Calculated properties

PBE0-D3(BJ)/SMD//B3LYP-D4 predicts that the aqueous oxidation of the In-P bond of InCl2(H2O)-PH2 (a cluster model of InP) by Br2 (3 further explicit waters, etchant at 1 mol/L, multistep oxidation) (remark: this method missed its lab check; no saddle was found, so a constrained structure stands in for it; includes the metal's uptake of water; the metal may hold too few waters) has a Gibbs energy of the first transition state relative to the separated reactants (P-Br forms and Br-Br breaks, 25 °C) of 21.9 kJ/mol. r2SCAN ΔSCF on HSE06 geometries predicts that a Hf atom (bonded to 6 O at 2.04 to 2.29 Å; 2.2 Å from the defect's centre; 1.4 Å into the monoclinic HfO2 from the interface) at an O vacancy (charge +1; spin moment 1 μB; 1.5 Å into the monoclinic HfO2 from the interface) in a stack of HfO2 (monoclinic, (001) orientation) on SiO2 (amorphous) (remark: atoms' shifts narrowly missed their lab check; one small model of the interface; the mean of any spin-split line; the frozen core made Hf's shifts 21% too large in test molecules) has a core-level Hf 4f binding-energy shift (relative to the mean line inside the monoclinic HfO2 without the defect) of 0.76 eV. r2SCAN+rVV10 predicts that a Cl atom (bonded to Zr of the surface; accepting an H bond from O) of reacted SiHCl3 (split into Cl2HSi (on O and Zr) and Cl (on Zr)) on hydroxylated (-111) face of monoclinic-phase ZrO2 bearing 4.5 bridging OH groups per square nanometer (adsorbate coverage of 0.75 per nm²) (remark: other products may be lower) has a bond length Cl-Zr (to the surface) of 2.66 Å, a hydrogen-bond length from H to its acceptor (accepted from O) of 2.53 Å and a height above the adsorbate-free surface's top heavy atom of 0.6 Å. r2SCAN+rVV10 predicts that N-covered Al(111) at a coverage of 7.3 N atoms/nm², starting from the clean surface (surface unit cell of 0.83 nm²) (remark: a rebuilt layer, which a real surface needn't reach; from a provisional projection) has a mean ICOHP of the intact back bonds to Al before the modification (surface Al bonded to 1 N of the added atoms) of -1.89 eV and a mean ICOHP of the intact back bonds to Al after the modification (surface Al bonded to 1 N of the added atoms) of -1.61 eV. r2SCAN+rVV10 gives Si(100)-(2×1) with one Cl on each dimer atom and adsorbed SiCl4 (intact molecule, surface coverage 0.85 nm^-2) a deformation energy of the surface of 0.00 eV, a deformation energy of the adsorbate of 0.00 eV, an interaction energy of the deformed adsorbate and surface of -0.28 eV, a nonlocal dispersion term of the adsorption energy of -0.21 eV, a zero-point energy change on adsorption of 0.01 eV and a highest harmonic wavenumber of the adsorbate of 614 cm-1. transition-state theory on PBE0-D3(BJ) predicts that the gas-phase reaction Al(nPr)3 → AlH(nPr)2 + propene (remark: not checked against measurements; the saddle lies below the separated products) has a log10 of the high-pressure rate constant in s⁻¹ (200 °C) of 0.9, a log10 of the high-pressure rate constant in s⁻¹ (300 °C) of 3.1 and a log10 of the high-pressure rate constant in s⁻¹ (400 °C) of 4.7. scalar-relativistic ωB97M-V gives an isolated Se⁰–Rb⁰ atom pair (zero of energy at infinitely separated atoms, lowest electronic state obtained) (remark: not checked against measurements) an interaction energy (0.7 Å apart) of 631.4 eV, an interaction energy (0.8 Å apart) of 384.6 eV, an interaction energy (0.9 Å apart) of 248.3 eV, an interaction energy (1 Å apart) of 165.7 eV, an interaction energy (1.1 Å apart) of 111.8 eV and an interaction energy (1.2 Å apart) of 75.38 eV. DD-r2SCAN gives S on Ge's site in diamond-cubic Ge (Fd-3m) (net spin 0 μB at charge +2 and 1 μB at charge +1) (remark: such values missed their lab check) a vertical emission energy if radiative (electron capture at charge +2) of 0.49 eV, a vertical photoionization energy (electron release from charge +1) of 0.54 eV, a vertical emission energy if radiative (hole capture at charge +1) of 0.16 eV and a vertical photoionization energy (hole release from charge +2) of 0.21 eV.